First-principles data

| Crystal | Space group | Case | Method | Remark | Result |
|---|---|---|---|---|---|
| MnPt8 | I4/mmm | neutral Mn-on-Pt antisite (next to 1 Mn and 11 Pt), 27-atom cell | BEEF-vdW | - | DOS within ~0.4 eV of EF 1.090 states/eV per atom; spin polarization around the Fermi energy 24.69 %; maximum local spin moment 3.791 Bohr magnetons |
| 2H-NbSe2 | P63/mmc | Pd substituting for Nb, 1 in 8 | r²SCAN+D3(BJ) | doubtful: the cells may differ in a second way, such as a distortion that only some of them made, so their differences needn't come from the stated change | DOS within ~0.4 eV of EF 0.458 states/eV per atom |
| In8 Rh1 Sc2 | #123 | - | r²SCAN | - | DOS within ~0.4 eV of EF 0.367 states/eV per atom |
| Ba1 Ge2 Rh3 | #74 | As dopant on a Ge site, 1-in-12 replacement | GGA-PBEsol | - | DOS within ~0.4 eV of EF 0.378 states/eV per atom |
| MnPdCu4 | F-43m | - | GGA-PBEsol | - | DOS within ~0.4 eV of EF 0.489 states/eV per atom; spin polarization around the Fermi energy -18.46 %; maximum local spin moment 3.928 Bohr magnetons |
| Au1 Mo1 Ti2 | #123 | neutral Ti on the Mo site, supercell size: 32 atoms | r²SCAN | - | DOS within ~0.4 eV of EF 0.876 states/eV per atom |
| Al1 Co2 Si2 | #164 | Mn dopant on a Co site, 1-in-12 replacement | rev-vdW-DF2 | - | DOS within ~0.4 eV of EF 0.447 states/eV per atom |
| Ge2 Si1 Y2 | #12 | - | r²SCAN | - | DOS within ~0.4 eV of EF 0.308 states/eV per atom; ΔE_mix vs. Immm Y₂Ge₃ and Immm Y₂Si₃ 18.22 meV per atom |
| D024 TiPt₃ | - | W dopant on a Ti site (site 1 of 2), 1-in-8 replacement | r²SCAN | - | DOS within ~0.4 eV of EF 0.562 states/eV per atom |
| Hf1 Ni4 Si2 | #136 | neutral Ni vacancy, supercell size: 28 atoms | r²SCAN | - | DOS within ~0.4 eV of EF 0.713 states/eV per atom |
| Ga2 La5 | #72 | - | HSE12s | - | DOS within ~0.4 eV of EF 0.925 states/eV per atom |
| rock-salt hafnium nitride | #225 | Cd dopant on a Hf site, doped with 12.5% cadmium | rev-vdW-DF2 | - | DOS within ~0.4 eV of EF 0.275 states/eV per atom |
| Co3 Sc4 Zn1 | #123 | Ag dopant on a Zn site, 1-in-4 replacement | r²SCAN | - | DOS within ~0.4 eV of EF 0.488 states/eV per atom; spin polarization around the Fermi energy 16.96 %; maximum local spin moment 1.210 Bohr magnetons |
| Ti1 V5 | #10 | - | AM05 | - | DOS within ~0.4 eV of EF 1.636 states/eV per atom |
| PdNiGa | P4/nmm | Ge substituting for Ga, 1 in 8 | r²SCAN+SOC | - | DOS within ~0.4 eV of EF 0.558 states/eV per atom |
| Cu1 Mo1 Ti1 | #129 | Ta dopant on a Ti site, 1-in-8 replacement | r²SCAN | - | DOS within ~0.4 eV of EF 0.520 states/eV per atom |
| Ca3La5Se8 | R-3m | - | GGA-PBEsol | - | DOS within ~0.4 eV of EF 0.451 states/eV per atom |
| Pd2 Te3 | #164 | neutral interstitial Te, supercell size: 30 atoms | vdW-DF-C09 | - | DOS within ~0.4 eV of EF 0.531 states/eV per atom |
| Ga1 Pt1 Sc1 | #187 | - | GGA-PBEsol | - | DOS within ~0.4 eV of EF 0.595 states/eV per atom |
| C1 Hf2 N5 Zr4 | #47 | neutral C on the N site (site 2 of 3), supercell size: 48 atoms | r²SCAN | - | DOS within ~0.4 eV of EF 0.293 states/eV per atom |
| C5 Nb2 Ti3 | #166 | - | HSE12s | - | DOS within ~0.4 eV of EF 0.231 states/eV per atom |
| SrPtCuZn | R3m | - | HISS | doubtful | DOS within ~0.4 eV of EF 0.295 states/eV per atom |
| Ba3Ga2 | P4/mbm | neutral Ba vacancy (4-fold site), 30-atom cell | HSE | - | DOS within ~0.4 eV of EF 0.949 states/eV per atom |
| CaAu8Al4 | C2/m | In substituting for Al, 1 in 8 | HSE | - | DOS within ~0.4 eV of EF 0.264 states/eV per atom |
| Al9 Co1 Ni5 | #146 | - | GGA-PBEsol | - | DOS within ~0.4 eV of EF 0.346 states/eV per atom; ΔE_mix vs. P-3m1 Co₂Al₃ and P-3m1 Ni₂Al₃ -5.332 meV per atom |
| In2AlSb3 | P1 | - | HSE | - | DOS within ~0.4 eV of EF 0.344 states/eV per atom |
| Al6 Mn1 | #63 | - | mBEEF | - | DOS within ~0.4 eV of EF 0.281 states/eV per atom |
| Au2 Pb1 Yb2 | #127 | As dopant on a Pb site, 1-in-6 replacement | r²SCAN+SOC | doubtful: the average over energy may be far from the value at the Fermi level itself, and can even change the other way | DOS within ~0.4 eV of EF 3.923 states/eV per atom |
| Au4In3Sb | Pmm2 | - | r²SCAN | - | DOS within ~0.4 eV of EF 0.322 states/eV per atom |
| hexagonal vanadium diboride | - | - | HSE12s | - | DOS within ~0.4 eV of EF 0.285 states/eV per atom |
| Al2 C2 Cr1 Zr3 | #156 | - | HSE | - | DOS within ~0.4 eV of EF 0.260 states/eV per atom; spin polarization around the Fermi energy -7.67 %; maximum local spin moment 2.534 Bohr magnetons |
| Cu1 K2 N6 O12 Pb1 | #69 | - | r²SCAN | doubtful: this method may have relaxed the cell to another structure than the given one | DOS within ~0.4 eV of EF 0.098 states/eV per atom; spin polarization around the Fermi energy -79.64 % |